Simulation summary

hydroxylated MgO(111), with 13.1 bridging OH per nm², recoil ejection of Mg from the surface, PKA: Mg with 6 Mg–O bonds to the surface, depth from topmost atom: 2.02 Å, direction: outward normal, cell: 0.91 nm², temperature: 0 K by r2SCAN molecular dynamics (remark: not checked against measurements) -> outward kinetic energy left to the Mg once it has escaped (estimated after a recoil of 22.13 eV) 2.40 eV, outward kinetic energy left to the Mg once it has escaped (estimated after a recoil of 24.82 eV) 6.50 eV, outward kinetic energy left to the Mg once it has escaped (estimated after a recoil of 26.18 eV) 7.94 eV, outward kinetic energy left to the Mg once it has escaped (estimated after a recoil of 27.62 eV) 9.46 eV